- Mg4Rh3Ir in R-3m: PET-OMat-S (machine-learned potential) ΔHf -0.39 eV atom⁻¹